First-principles data

At the r²SCAN+rVV10 level, the band of the O-H stretch of weakly hydrogen-bonded OH bonded to Si (the lower in wavenumber of 2 such; 2 modes per cell) at the reacting site before the step O-H* + HfBr4 → O-HfBr3* + HBr on (101) surface of α-cristobalite SiO2 with 4.9 Q³ silanols/nm² (cell area 1.6 nm²) shows a mean length of the bonds involved in the stretch of 0.968 Å, an axial component of the bond's Cartesian interatomic force constant of 47.1 eV/Å² and a H-bond length d(H···O) of 2.30 Å.